crystal, symmetry, method, largest atomic moment [μB], magnetisation [T], size of the spin polarisation at Fermi level [%]
Cr5Ga2Si, I4/mcm, r²SCAN, 2.94, 0.00, 0.0